| Compound | Symmetry | Case | Theory | Remark | Result |
|---|---|---|---|---|---|
| MoTaSe4 | C2/m, no. 12 | - | MS-B86bl | - | D(E) averaged from about 0.4 eV below to about 0.4 eV above E_F 0.510 states/eV per atom |
| Al3Cu2Ba | Cmcm, no. 63 | neutral Cu vacancy, calculated in a cell of 24 atoms | HSEsol | - | D(E) averaged from about 0.4 eV below to about 0.4 eV above E_F 0.265 states/eV per atom |
| CoNi2Sb | P4/mmm | neutral C interstitial, 32-atom cell | PBEsol | - | D(E) averaged from about 0.4 eV below to about 0.4 eV above E_F 0.783 states/eV per atom |
| Sn6AuNi | C2/m, no. 12 | substitutional Pb impurity at the Sn site (site 3 of 4), 1 in every 24 substituted | vdW-DF-C09 | doubtful | D(E) averaged from about 0.4 eV below to about 0.4 eV above E_F 0.474 states/eV per atom |
| AlCuSc2 | P4/mmm, no. 123 | neutral Al vacancy, calculated in a cell of 32 atoms | HSE12s | - | D(E) averaged from about 0.4 eV below to about 0.4 eV above E_F 0.561 states/eV per atom |
| Zn5Ba | Cmcm, no. 63 | substitutional Ga impurity at the Zn site (site 2 of 3), 1 in every 20 substituted | optB88-vdW | - | D(E) averaged from about 0.4 eV below to about 0.4 eV above E_F 0.361 states/eV per atom |
| Ni2RhHf | P4/mmm, no. 123 | - | optPBE-vdW | - | D(E) averaged from about 0.4 eV below to about 0.4 eV above E_F 0.855 states/eV per atom; spin polarisation in the vicinity of the Fermi level -9.36 %; largest local magnetic moment (spin contribution) 0.123 μ_B |
| MnIn4CuSe8 | R3m, no. 160 | neutral In vacancy (4-fold site), calculated in a cell of 28 atoms | LDA | - | D(E) averaged from about 0.4 eV below to about 0.4 eV above E_F 0.484 states/eV per atom; spin polarisation in the vicinity of the Fermi level 12.02 %; net spin magnetic moment per cell 6.031 μ_B; largest local magnetic moment (spin contribution) 3.276 μ_B |
| Ti2PBi | P6_3/mmc, no. 194 | neutral antisite P on the Bi sublattice, calculated in a cell of 32 atoms | r2SCAN | - | D(E) averaged from about 0.4 eV below to about 0.4 eV above E_F 0.542 states/eV per atom |
| La4NP2Bi | Cmcm | neutral La vacancy (next to 2 N), 32-atom cell | mBEEF | - | D(E) averaged from about 0.4 eV below to about 0.4 eV above E_F 0.177 states/eV per atom |
| marcasite-type RuN2 | - | substitutional Mo impurity at the Ru site, 1 in every 8 substituted | HSE06 | - | D(E) averaged from about 0.4 eV below to about 0.4 eV above E_F 0.204 states/eV per atom |
| Sb4As2TeS3 | Cm, no. 8 | - | rev-vdW-DF2 | - | D(E) averaged from about 0.4 eV below to about 0.4 eV above E_F 0.075 states/eV per atom; enthalpy of mixing ΔH_mix from the C2/m end members Sb2AsS2 and Sb2AsTe2 6.353 meV atom⁻¹ |